Calculated properties

formula, system, functional, remark, segregation energy from the same sort of site in bulk RuAl (negative if bound) (most stable site) [eV]
Mn occupying the Al sublattice at the Σ9 (221)[1-10] symmetric tilt boundary of CsCl-structured RuAl, areal solute density 1.25 atoms/nm², RPBE, not checked against measurements; the solute's site lies off the boundary plane, 0.02